Computed values

According to r2SCAN+rVV10, CoS8Sn2Ta in Pm has a ρ of 4.90 g/cm3, an energy relative to the most stable decomposition products of 40 meV/atom and an atomization energy per atom of 4.39 eV/atom. According to PBE, Heusler Cu2ZrAl in Fm-3m has a formation enthalpy of -0.37 eV/atom. According to r²SCAN, GaMgPr in P-62m has a formation enthalpy of -0.56 eV/atom. At the r²SCAN level, BaCaH6Li2 in P4/mmm shows an optical dielectric constant of 4.63, a lowest Γ-point optical vibrational wavenumber of 40 1/cm and a maximum phonon frequency ω_max at Γ (with NAC) of 1416 1/cm.